DFT results

When the scandium germanide Sc5Ge3 [P63/mcm, no. 193] is calculated with r²SCAN, the ρ_calc is 4.57 g/cm3, the energy above the lowest-energy combination of other phases is -107 meV atom⁻¹, the cohesive energy is 4.89 eV atom⁻¹ and the DOS at EF is 0.55 per eV per atom.
We ran r²SCAN on the scandium hafnium nitride Sc5Hf3N8 [R-3m, no. 166] and found that its ρ_calc is 7.92 g/cm3, its energy above the lowest-energy combination of other phases is -7 meV atom⁻¹, its cohesive energy is 7.00 eV atom⁻¹ and its DOS at EF is 0.20 per eV per atom.
When K6Na6WO6 [R-3] is calculated with r²SCAN, the ρ_calc is 2.27 g/cm3, the energy above the lowest-energy combination of other phases is 92 meV atom⁻¹, the cohesive energy is 3.19 eV atom⁻¹ and the DOS at EF is 0.21 per eV per atom.
When CaCu4As2 [R-3m] is calculated with r²SCAN, the ρ_calc is 6.65 g/cm3, the energy above the lowest-energy combination of other phases is 15 meV atom⁻¹ and the DOS at EF is 0.19 per eV per atom.
We ran r2SCAN+rVV10 on the yttrium technetium silicide YTc3Si2 [Cccm, no. 66] and found that its ρ_calc is 7.49 g/cm3, its energy above the lowest-energy combination of other phases is 180 meV atom⁻¹, its cohesive energy is 6.13 eV atom⁻¹ and its DOS at EF is 0.84 per eV per atom.
We ran r2SCAN+rVV10 on In3As2P [Imm2, no. 44] and found that its ρ_calc is 5.34 g/cm3, its energy above the lowest-energy combination of other phases is 2 meV atom⁻¹ and its cohesive energy is 3.29 eV atom⁻¹.
When CuTeSeI [P21/c, no. 14] is calculated with r2SCAN+rVV10, the ρ_calc is 5.58 g/cm3, the energy above the lowest-energy combination of other phases is 14 meV atom⁻¹ and the cohesive energy is 2.85 eV atom⁻¹.
We ran r2SCAN+rVV10 on CdAlSbSe [R3m, no. 160] and found that its ρ_calc is 4.93 g/cm3, its energy above the lowest-energy combination of other phases is -15 meV atom⁻¹ and its cohesive energy is 3.16 eV atom⁻¹.
We ran r2SCAN+D4 on GeNb9O9Cl20F [P1, no. 1] and found that its ρ_calc is 3.50 g/cm3 and its energy above the lowest-energy combination of other phases is 22 meV atom⁻¹.
We ran r²SCAN on CdZnSb2 [P21/c] and found that its ρ_calc is 6.52 g/cm3, its energy above the lowest-energy combination of other phases is 11 meV atom⁻¹ and its cohesive energy is 1.99 eV atom⁻¹.
We ran r²SCAN on the titanium niobium boride Ti2NbB6 [R-3m, no. 166] and found that its ρ_calc is 5.34 g/cm3, its energy above the lowest-energy combination of other phases is -7 meV atom⁻¹, its cohesive energy is 6.90 eV atom⁻¹ and its DOS at EF is 0.23 per eV per atom.
We ran r²SCAN on Bi2Sn2Se5 [P-3m1] and found that its ρ_calc is 6.68 g/cm3, its energy above the lowest-energy combination of other phases is 20 meV atom⁻¹ and its cohesive energy is 3.06 eV atom⁻¹. Experiment gives Bi2Sn2Se5 (orthorhombic) a density of 6.7046 g/cm³ (calculated from X-ray cell).
When GeSO4 [Pnma, no. 62] is calculated with r2SCAN+rVV10, the ρ_calc is 3.56 g/cm3, the energy above the lowest-energy combination of other phases is 127 meV atom⁻¹ and the cohesive energy is 4.48 eV atom⁻¹.
We ran r²SCAN on Cr4Ga intermetallic [R-3m, no. 166] and found that its ρ_calc is 6.99 g/cm3, its energy above the lowest-energy combination of other phases is 6 meV atom⁻¹ and its cohesive energy is 3.41 eV atom⁻¹.
We ran r2SCAN+rVV10 on Zn(NO3)2 [R-3] and found that its ρ_calc is 3.28 g/cm3, its energy above the lowest-energy combination of other phases is 13 meV atom⁻¹ and its cohesive energy is 3.78 eV atom⁻¹.
When CoO2 [Pa-3] is calculated with r²SCAN, the ρ_calc is 6.41 g/cm3, the energy above the lowest-energy combination of other phases is 118 meV atom⁻¹, the cohesive energy is 4.47 eV atom⁻¹ and the DOS at EF is 0.08 per eV per atom.
We ran r²SCAN on β-USi2 [P6/mmm] and found that its ρ_calc is 8.83 g/cm3, its energy above the lowest-energy combination of other phases is 6 meV atom⁻¹, its cohesive energy is 5.35 eV atom⁻¹ and its DOS at EF is 0.68 per eV per atom. In the lab, it shows a density of 9.25 g/cm³ (β, hexagonal, X-ray density).
When Zn3GeAs2Se2 [P-4m2, no. 115] is calculated with r2SCAN+rVV10, the ρ_calc is 5.35 g/cm3, the energy above the lowest-energy combination of other phases is 19 meV atom⁻¹ and the cohesive energy is 3.08 eV atom⁻¹.
When Ti6HgB8C [R3m] is calculated with r²SCAN, the ρ_calc is 6.07 g/cm3, the energy above the lowest-energy combination of other phases is 40 meV atom⁻¹, the cohesive energy is 6.32 eV atom⁻¹ and the DOS at EF is 0.14 per eV per atom.
When natrotantite (Na2Ta4O11) is calculated with r2SCAN+U, the ρ_calc is 7.69 g/cm3. In the lab, Na2Ta4O11 (R-3c) shows a density of 7.706 g/cm³ (natrotantite, calculated from X-ray cell).
When ordered BaIn2As0.5P1.5 [P3m1, no. 156] is calculated with r2SCAN+rVV10, the ρ_calc is 5.30 g/cm3, the energy above the lowest-energy combination of other phases is 10 meV atom⁻¹ and the cohesive energy is 3.64 eV atom⁻¹.
We ran r2SCAN+rVV10 on CaAg2Al3 intermetallic [P6/mmm, no. 191] and found that its ρ_calc is 4.91 g/cm3, its energy above the lowest-energy combination of other phases is -29 meV atom⁻¹, its cohesive energy is 3.59 eV atom⁻¹ and its DOS at EF is 0.25 per eV per atom.
When Pr2HfAs2F4 [P-3m1] is calculated with r²SCAN, the ρ_calc is 7.33 g/cm3 and the energy above the lowest-energy combination of other phases is 27 meV atom⁻¹.
When Bi2Sn2S5 [P-3m1] is calculated with r2SCAN+rVV10, the ρ_calc is 5.94 g/cm3, the energy above the lowest-energy combination of other phases is 58 meV atom⁻¹ and the cohesive energy is 3.47 eV atom⁻¹.
When NaSr2SbO [P4/mmm, no. 123] is calculated with r2SCAN+rVV10, the ρ_calc is 4.59 g/cm3, the energy above the lowest-energy combination of other phases is 13 meV atom⁻¹ and the cohesive energy is 3.95 eV atom⁻¹.
When CsRbZnTiO4 [I-4, no. 82] is calculated with r²SCAN, the ρ_calc is 4.57 g/cm3 and the cohesive energy is 4.74 eV atom⁻¹.
We ran r²SCAN on BaSrMgMoO6 [F-43m, no. 216] and found that its ρ_calc is 5.73 g/cm3, its energy above the lowest-energy combination of other phases is 10 meV atom⁻¹ and its cohesive energy is 5.70 eV atom⁻¹.
When ScRuNOF6 [Cm, no. 8] is calculated with optB86b-vdW, the ρ_calc is 3.08 g/cm3 and the energy above the lowest-energy combination of other phases is 37 meV atom⁻¹.
We ran r2SCAN+rVV10 on KAgAu intermetallic [Pmma, no. 51] and found that its ρ_calc is 7.28 g/cm3, its energy above the lowest-energy combination of other phases is 83 meV atom⁻¹, its cohesive energy is 2.73 eV atom⁻¹ and its DOS at EF is 0.30 per eV per atom.
When the indium tin telluride In2SnTe3 [Immm, no. 71] is calculated with r²SCAN, the ρ_calc is 6.53 g/cm3, the energy above the lowest-energy combination of other phases is 71 meV atom⁻¹, the cohesive energy is 2.81 eV atom⁻¹ and the DOS at EF is 0.47 per eV per atom.
We ran rev-vdW-DF2 on HfGeTe4 [Cm, no. 8] and found that its ρ_calc is 6.51 g/cm3 and its energy above the lowest-energy combination of other phases is 25 meV atom⁻¹. Experimentally, HfGeTe4 (orthorhombic, Cmc21) has a density of 7.35 g/cm³ (113 K, X-ray density).
We ran r²SCAN on GeAsTe [Pnna, no. 52] and found that its ρ_calc is 4.83 g/cm3, its energy above the lowest-energy combination of other phases is 1 meV atom⁻¹ and its cohesive energy is 3.06 eV atom⁻¹.